First-principles data

Q: What does vdW-DF3-opt1 give for HfZrGe2 [P21/m] (4/4 superlattice)?
A: The D(E) averaged from about 0.4 eV below to about 0.4 eV above EF is 0.313 states/eV per atom.

Q: What does DFT-r2SCAN give for Ga [Cmcm]?
A: The D(E) averaged from about 0.4 eV below to about 0.4 eV above EF is 0.316 states/eV per atom.